Q: What does r²SCAN give for an O atom (bonded to 2 Ga and 1 Zn; 3.83 Å from the defect) at interstitial H (charge +1; as a hydroxyl; nearest metals Zn at 2.4 Å, Zn at 2.5 Å, Ga at 2.6 Å, Zn at 2.7 Å and Ga at 3.0 Å) in gallium zinc oxide (amorphous, 2 Ga per 1 Zn) (remark: not checked against measurements; a learned potential made the glass; includes a lasting rearrangement of the glass; without the cell's charged background, about 0.2 eV higher per unit of positive charge; with the core hole its sign may differ)?
A: The initial-state contribution to the O 1s binding energy shift from the average over O atoms in the defect-free film is 0.22 eV and the O 1s BE shift (initial state only, same atom, defective minus pristine) is 0.37 eV.

Q: What does r²SCAN give for a Ga atom (bonded to 4 O at 1.83 to 1.87 Å) (the higher in coupling of 2 such) in amorphous multicomponent oxide with In, Ga and Zn cations in a mole ratio of 2:1:3 (defect-free, melt-quenched sample 4) (remark: such values missed their lab check; a learned potential made the glass)?
A: The nuclear quadrupole coupling constant C_Q of ⁷¹Ga is 14.6 MHz and the η$_Q$ is 0.33.

Task: estimate the RPBE//rev-vdW-DF2 result for the Mo(HBr)NBr$_3$ adsorbate on the mixed molybdenum/nitrogen termination of beta-Mo$_2$N(001) (remark: the same calculation in rev-vdW-DF2 missed its lab check; some starts fell apart, so it may be short-lived).
Answer: E$_f$ (vs. Mo(s), HBr(g), NH$_3$(g), H$_2$(g)) -3.63 eV

Task: estimate the DFT-LDA result for a parallel bilayer of CdBr2 in AbC AbC stacking (sites lettered from the bottom, anions in capitals) (remark: not checked against measurements).
Answer: interlayer spacing d (between the facing atomic planes) 3.013 angstrom, rigid-layer shear mode frequency 13.9 cm-1 and interlayer breathing frequency ω$_{LB}$ in the rigid-layer model 26.6 cm-1

Task: estimate the r2SCAN ΔSCF on HSE06 geometries result for a Si atom (bonded to 1 H at 1.65 Å, 2 Si at 2.33 Å and 2 Ge at 2.37 to 2.57 Å; bonded to the added H; 1.0 Å into the Si from the interface) at interstitial H (charge -1; 1.9 Å into the Si from the interface) in a stack of pseudomorphic Ge on Si(001) (remark: atoms' shifts narrowly missed their lab check; one small model of the interface; the frozen core made Si's shifts 12% too large in test molecules).
Answer: Si 2p binding energy shift with respect to the average in the interior of defect-free silicon -0.39 eV

Q: What does one-shot HSE06 on r2SCAN+rVV10 orbitals and geometries give for an unsupported (0001) film of hexagonal (P-3m1) La$_2$O$_3$, 6 cation layers thick (indexed on a 3.9 × 3.9 × 6.1 Å cell, 2×2 cell, bare, 2 Sr for La and 1 O vacancy per 53 Å² cell, dopants in the outermost cation layer) (remark: not checked against measurements; the k-mesh can miss a band edge)?
A: The dopant-side surface ionization potential is 5.87 eV, the ionization energy (IE) on the side opposite the dopants is 6.12 eV, the E$_{EA}$ at the dopant-side face is 1.90 eV, the electron affinity (E$_{vac}$ − E$_C$), far face is 2.15 eV and the theoretical energy gap (counting any surface states) is 4.0 eV.

Task: estimate the PBEsol molecular dynamics result for one impact of a neutral 25 eV Cl atom on reconstructed, unterminated β-Si$_3$N$_4$(0001) slab (incidence angle 0° from the normal, aimed 0.1 Å from the highest Si, line passing an Si (0.6 Å below the top) at 0.10 Å and an N (at the top) at 1.66 Å, 0 K) (remark: not checked against measurements; one trajectory, not a mean).
Answer: relaxed chlorine depth below the host's highest atom, negative above it, for the atom that stays -1.7 angstrom, count of broken slab bonds among the remaining atoms after relaxation 7 and new-bond count of the slab between retained atoms, after relaxing 7

Task: estimate the LAK on r2SCAN geometries result for an In atom (neighbours O at 2.09, 2.13, 2.16, 2.23, 2.26 and 2.51 Å; nearest metal Ga at 3.12 Å; 3.73 Å from the defect) at an O vacancy holding one H (charge 0; as H on metal; the missing O was bonded to 1 In, 1 Ga and 1 Zn; nearest metals Ga at 1.7 Å, Zn at 2.2 Å, In at 2.6 Å, Zn at 3.1 Å and Zn at 3.5 Å) in InGaZnO$_4$ (amorphous, low density, 5.53 g/cm³) (remark: not checked against measurements; a learned potential made the glass; the isotropic part lacks core polarization; this form is never the stable one in HSE06).
Answer: ¹¹⁵In isotropic hyperfine coupling constant 38.1 MHz, weakest principal hyperfine coupling to the indium-115 nucleus 37.3 MHz, principal value of A(¹¹⁵In) with the second-largest magnitude 37.7 MHz and ¹¹⁵In hyperfine coupling tensor principal component (largest in magnitude) 39.4 MHz

Task: estimate the LDA on r2SCAN+rVV10 geometries result for a free-standing (-111) film of 6 cation layers cut from monoclinic (P21/c) HfO2 (bare, doped with 2 N for O and 1 O vacancy per 44 Å² cell, dopants in the second cation layer) (remark: not checked against measurements; includes a move of the O vacancy to the surface).
Answer: E$_{sol}$ (NH$_3$ in, H$_2$O out) 2.743 eV per N and ΔE$_{vac}$(doped) − ΔE$_{vac}$(undoped) with ΔE$_{vac}$ taken as dopant-side face minus far face -0.50 eV

Task: estimate the B3LYP-D4/C-PCM result for SiF$_3$-N(SiH$_3$)$_2$ (silicon nitride cluster model) + H$_3$PO$_4$ in water at the first intermediate of Si-N cleavage (2 further explicit waters, etchant at 1 mol/L, associative path; at this point: adduct).
Answer: d(Si–N) for the bond to the leaving group 1.723 angstrom, Si–O distance to the incoming group 1.749 angstrom and angle θ between the newly formed bond and the bond to the leaving group (LG) 122 deg

Q: What does HSE give for Si on the As site in luzonite Ga$_3$AlAs$_4$ (space group P-43m) (chemically ordered alloy) (remark: not checked against measurements)?
A: The highest thermodynamically stable charge state is 0.00 e and the q$_{min}$ (lowest stable charge state) is -1 e.

Q: What does r²SCAN give for the complex formed by Si on the Ga site and Mg on the Ga site in zinc-blende GaAs (space group F-43m) (charge 0, Cs symmetry, local vibrational mode: the 5th highest of 6, mainly a stretch of As-Mg)?
A: The harmonic isotopic frequency shift on replacing ²⁴Mg with ²⁶Mg at the defect's Mg site is -9.6 cm-1.

Q: What does collision-limit rate theory on ωB97M-V//ωB97X-D3(BJ) give for TaHBr$_4$ + BH$_3$ → TaH$_2$Br$_3$ + BH$_2$Br (gas-phase ligand exchange) (remark: not checked against measurements; no saddle was found, and the real rate may be far lower)?
A: The upper limit to log₁₀ k at 100 °C (high-pressure limit, k in cm³ molecule⁻¹ s⁻¹) is -15.4, the upper limit to log₁₀ k at 200 °C (high-pressure limit, k in cm³ molecule⁻¹ s⁻¹) is -13.9, the upper limit to log₁₀ k at 300 °C (high-pressure limit, k in cm³ molecule⁻¹ s⁻¹) is -12.8 and the upper limit to log₁₀ k at 400 °C (high-pressure limit, k in cm³ molecule⁻¹ s⁻¹) is -12.1.

Q: What does optB88-vdW//rev-vdW-DF2 give for the reaction Ni(CH2CHCH2)(Cp)* → Ni(CH2CHCH)(Cp)* + H* on Si-terminated NiSi2(111) precovered with 5.2 I per nm² (1.15 nm² cell) (remark: the same calculation in rev-vdW-DF2 missed its lab check on clean surfaces' barriers; the barrier may be too high, as the path starts above the reactants' lowest state; the barrier may be too low, as DFT didn't follow the whole path)?
A: The E$_a$ from the adsorbed reactant is 0.94 eV.

Task: estimate the r2SCAN+rVV10 result for the W(110)/w-Al$_{0.75}$Y$_{0.25}$N(0001)/W(110) capacitor in short circuit (8 cation planes thick, ordered alloy with zigzag chains of the rarer cation, bcc W strained to fit the film, single domain, at the interface that the polarization points toward) (remark: not checked against measurements; the electrode is strained by up to 5.4%; an interface reacted; the film reconstructed here).
Answer: interfacial separation (outermost film cations to first electrode plane) 2.60 angstrom, first-layer buckling of the electrode 0.50 angstrom, Bader charge summed over the near half of the electrode, per interface area -2.55 e/nm², average Bader charge of the film's outermost N atoms -2.21 e and Δz$_{max}$ of the film's N beyond its outermost cations 1.34 angstrom

Q: What does DD-r2SCAN give for the complex formed by an O vacancy and Ga on the Hf site in HfZrO$_4$ (space group Pc) (2Hf+1Zr-coordinated O site (mean 2.11 Å), net spin polarization 0 μB in the +1 charge state and 1 μB in the 0 charge state, +1 state taken in its metastable configuration) (remark: one charge is never the lowest (negative U); the host also self-traps holes; such barriers missed their lab check, and real ones can be far lower)?
A: The ΔE$_b$ for hole capture, q = 0 (classical, from potential energy curves along the configuration coordinate) is 1.64 eV and the E$_b$ (Marcus), hole capture, q = 0 is 1.77 eV.

Task: estimate the optB86b-vdW on r2SCAN geometries result for Be on Si's site in Ni2Si (space group Pnma) (remark: not checked against measurements).
Answer: Be impurity formation energy, referenced to bulk Be and bulk Si 0.35 eV

Q: What does DD-PBE0 on HSE06 geometries give for the complex formed by Na on the Mg site and N on the O site in cubic MgO (space group Fm-3m) (charge +1, spin 1/2, about Cs symmetry, nucleus: O with 1 N at 1.46 Å and 4 Mg at 2.01 to 2.26 Å, 1.46 Å from the atom with the most spin) (remark: this charge is never the stable one)?
A: The isotropic ¹⁷O hyperfine constant A$_{iso}$ is -14.1 MHz, the A$_{dip}$(¹⁷O) (A∥ = A$_{iso}$ + 2A_dip) is -21.3 MHz, the C$_Q$(¹⁷O) is -13.6 MHz and the spin density integrated over the atom's Voronoi cell is 0.101 electrons.

Q: What does optB86b-vdW on r2SCAN geometries give for Bi on the C site in tetragonal Ti$_2$CN (space group I4$_1$/amd) (chemically ordered alloy) (remark: not checked against measurements)?
A: The solution energy of Bi relative to bulk Bi and diamond is 9.99 eV.

Task: estimate the HSE result for the complex formed by a Cu interstitial and Mg on the Al site in alpha-Al$_2$O$_3$ (space group R-3c) (charge -1, spin 1/2, about C3 symmetry, nucleus: O with 4 Al at 1.85 to 1.98 Å, 3.39 Å from the atom with the most spin, mean of 3 alike) (remark: this charge is never the stable one).
Answer: p-orbital spin population in the atom's PAW sphere 0.001 electrons

Task: estimate the r²SCAN result for Cl replacing Co at the coincidence-site interface joining the (001) face of B20 CoSi to the (0001) face of Ti (1.15 nm² of interface per solute atom, supercell with 6:15 surface cells, rotation angle 0°, in-plane strains in Ti of 3.4% and -0.5%) (remark: not checked against measurements; an idealized interface, with no sites tried inside the Ti; the partner has distorted; r2SCAN probably overstates its magnetism; a lower, rearranged form isn't counted; the host has moments that may be an artifact; the interface was relaxed in a higher electronic state; the solute relaxes over 1 Å off that site).
Answer: solute binding energy at the most stable site relative to a substitutional site in bulk CoSi, negative if bound -5.93 eV

Q: What does HSE give for an O vacancy with added H near the interface of SiO2 on Si0.75Ge0.25(001) strained to Si (5.6 Å into the amorphous SiO2 from interface 1) (remark: one site in one model)?
A: The net spin magnetic moment in charge state +1 is 0.00 Bohr magnetons, the shortest bond length of the H atom, to Si, charge state +1 is 1.468 angstrom and the IAO partial charge on H (charge state +1) is -0.19 e.

Q: What does rev-vdW-DF2 on r2SCAN+rVV10 geometries give for the reaction Nb-O + HBr → Nb-Br + H-O of one molecule with one Nb-O bond in amorphous-phase Nb$_2$O$_5$ (at a typical Nb–O–Nb linkage of 151°, breaking bond 1.91 Å, target Nb bonded to 5 O, leaving O to 2 Nb) (remark: the same calculation in r2SCAN+rVV10 missed its lab check on reaction energies; a learned potential made the glass; other bonds change too; the search is unsure in glasses with a metal; the molecule splits at another bond first; the attacked bond doesn't fully break)?
A: The energy change on reaction, starting from the free gas and the gas-free glass (negative when favoured) is 0.00 eV.

Q: What does HSE06 on r2SCAN geometries give for a Ga atom (with a share of the trapped electrons; neighbours O at 1.94, 1.94 and 2.08 Å; nearest metal Ga at 2.37 Å; 0.96 Å from the defect) at an O vacancy (charge 0; the missing O was bonded to 2 Ga and 1 Zn; nearest metals Ga at 1.0 Å, Ga at 2.0 Å, Zn at 2.4 Å, Zn at 3.1 Å and Zn at 3.6 Å) in amorphous multicomponent oxide with In, Ga and Zn cations in a mole ratio of 1:3:6 (remark: such values missed their lab check; a learned potential made the glass)?
A: The nuclear quadrupole coupling constant C_Q of ⁷¹Ga is 27.8 MHz and the η$_Q$ is 0.69.